Simulation summary

HSE06 on r²SCAN+rVV10 geometries predicts that an unsupported 6-cation-layer slab model of the rutile (P42/mnm) TiO$_{2}$ (100) surface (bare) (remark: not checked against measurements; these methods wrongly put other TiO2 phases below rutile) has a total energy minus that of the bulk rutile (P42/mnm) phase of 215.0 meV per cation.